DFT results

We ran r²SCAN molecular dynamics on one impact of a neutral 25 eV Ar atom on p(2×2) buckled-dimer model of the bare Si0.5Ge0.5(100) surface (incident along the normal, aimed at a point 0.1 Å from the highest atom, which is Ge, on a line that passes 0.09 Å from Ge at the top and 1.84 Å from Ge 1.7 Å below the top, slab at 0 K) (remark: one trajectory, not a mean) and found that its Ar projectile depth at deepest penetration (from the topmost host atom, positive downward) is -1.27 Å, its minimum projectile–Ge distance along the trajectory is 1.49 Å, its minimum projectile–Si distance along the trajectory is 3.22 Å, its maximum E_recoil over all Si atoms of the slab is 5.61 eV and its maximum E_recoil over all Ge atoms of the slab is 20.69 eV.
We ran harmonic transition-state theory on optB88-vdW//rev-vdW-DF2 on the reaction Al(CH3)3* + MoO2Br2* → Al(CH3)3Br* + MoO2Br* on Mo(111) (remark: the same calculation in rev-vdW-DF2 missed its lab check on barriers; close to its periodic image, so may depend on the cell's size; a much lower path may exist; only an estimate, as no saddle converged; further bonds break past the saddle) and found that its base-10 logarithm of the per-site forward rate constant in s⁻¹ at 200 °C and unit coverages is -13.3, its base-10 logarithm of the per-site forward rate constant in s⁻¹ at 300 °C and unit coverages is -8.7, its base-10 logarithm of the per-site forward rate constant in s⁻¹ at 400 °C and unit coverages is -5.5 and its base-10 logarithm of the per-site reverse rate constant in s⁻¹ at 300 °C and unit coverages is 0.7.
When Cp(ads) + O(ads) → cyclo[CCHCHCHCH](ads) + OH(ads) on the Rh(111) surface is calculated with RPBE//rev-vdW-DF2 (remark: not checked against measurements), the reaction energy E_rxn, non-interacting separate adsorbates is 1.04 eV.
When ZnO:Al (P6₃mc) with [Al] = 5.9×10²⁰ cm⁻³ (1.39% of Zn sites) (periodically doped with neutral impurities, r2SCAN cell parameters from before doping, excluding SOC) is calculated with LAK on r²SCAN geometries (remark: the same calculation in HSE06 missed its lab check), the calculated change in Eg on adding as many electrons to the undoped host in jellium is -0.004 eV, the shift of the absorption edge to higher energy in the dopant-free host with the same number of extra electrons in jellium is 0.920 eV, the electron effective mass from the plasma frequency (undoped host in jellium, same n) is 0.398 m0 and the unscreened plasma frequency of the undoped host with the same number of electrons in a jellium background is 1.43 eV.
We ran scalar-relativistic Hartree-Fock on the Cd–Re pair (neutral atoms, isolated) (lowest electronic state found, relative to the separated-atom limit) (remark: not checked against measurements; lacks spin-orbit coupling, which matters here) and found that its interaction energy at a separation of 1.1 Å is 174.9 eV, its interaction energy at a separation of 1.2 Å is 115.9 eV, its interaction energy at a separation of 1.3 Å is 78.75 eV, its interaction energy at a separation of 1.4 Å is 54.79 eV, its interaction energy at a separation of 1.5 Å is 38.42 eV and its interaction energy at a separation of 1.6 Å is 26.94 eV.
We ran LAK ΔSCF on r²SCAN geometries on an In atom (neighbours O at 2.04, 2.08, 2.11, 2.14 and 2.19 Å; nearest metal Ga at 2.93 Å; 3.88 Å from the defect) at an O vacancy (charge +2; the missing O was bonded to 1 In and 2 Ga; nearest metals In at 2.1 Å, Ga at 2.6 Å, Ga at 2.7 Å, Ga at 2.8 Å and Zn at 3.0 Å) in amorphous-phase InGaZnO4 (remark: not checked against measurements; a learned potential made the glass; includes a lasting rearrangement of the glass; without the cell's charged background, about 0.2 eV higher per unit of positive charge) and found that its In 3d BE shift vs. mean In BE of the defect-free film is -0.18 eV.
When CH2C(O)CHO on Cu(111) is calculated with rev-vdW-DF2, the nearest surface Cu distance from adsorbate O is 2.07 Å, the max. C-H bond length (adsorbate) is 1.11 Å, the longest C–C bond in the adsorbed species is 1.47 Å and the max. C-O bond length (adsorbate) is 1.34 Å.
We ran a collision-limit estimate on ωB97M-V//PBE0-D3(BJ) on the gas-phase reaction GaF3(NH3) → GaF3 + NH3 (remark: not checked against measurements) and found that its log10 k∞ (s⁻¹), upper bound, 200 °C is 0.4, its log10 k∞ (s⁻¹), upper bound, 300 °C is 3.3 and its log10 k∞ (s⁻¹), upper bound, 400 °C is 5.3.
We ran scalar-relativistic ωB97M-V on an isolated pair of neutral Al and Ge atoms (lowest electronic state found, head-on collision, by centre-of-mass energy) (remark: not checked against measurements) and found that its minimum interatomic separation R_min in a collision at 1000 eV is 0.4677 Å and its minimum interatomic separation R_min in a collision at 3000 eV is 0.3106 Å.
When surface-bound O2 on silicon-terminated NbSi2(10-12) is calculated with r²SCAN+rVV10//rev-vdW-DF2 (remark: the same calculation in rev-vdW-DF2 missed its lab check; some starts fell apart, so it may be short-lived), the energy of adsorption (negative = exothermic) is -2.63 eV and the ΔE_form (ref. H2O(g) and H2(g)) is 2.34 eV.
We ran r²SCAN+rVV10 on Fe(CO)5 on α-cristobalite SiO2(101) with 4.9 single silanols per nm² (molecularly adsorbed at 0.61 per nm²) and found that its min. nonbonded d(O···H), O in adsorbate, H in surface is 2.45 Å.
When the gas-phase reaction Rh(iPr-amd)(cod) → Rh(cod) + iPr-amd (cod: 1,5-cyclooctadiene, iPr-amd: N,N'-diisopropylacetamidinato) is calculated with ωB97M-V//PBE0-D3(BJ) (remark: not checked against measurements), the bond dissociation enthalpy at 298 K is 376.5 kJ mol⁻¹, the ΔG_rxn at 298 K and 1 bar is 310 kJ mol⁻¹, the ΔG_rxn at 500 K and 1 bar is 263 kJ mol⁻¹ and the ΔG_rxn at 700 K and 1 bar is 215 kJ mol⁻¹.